Calculated properties

According to r2SCAN, Y3Mg2Ir2PtZn (Amm2) (remark: metallic, and in good metals electrons carry most of the heat) has a Pugh ratio (K/G) of 2.86, a P-wave velocity V_P of 4.13 km/s, a transverse wave speed c_T of 2.02 km/s, an average sound speed v_avg of 2.27 km/s, a θ_D of 248 K and a glass limit of κ_lat of 0.62 W/mK. At the r2SCAN level, Sc4Cu2AuAl (R-3m) (remark: metallic, and in good metals electrons carry most of the heat) shows a Pugh ratio (K/G) of 2.39, a P-wave velocity V_P of 4.97 km/s, a transverse wave speed c_T of 2.58 km/s, an average sound speed v_avg of 2.88 km/s, a θ_D of 326 K and a glass limit of κ_lat of 0.81 W/mK.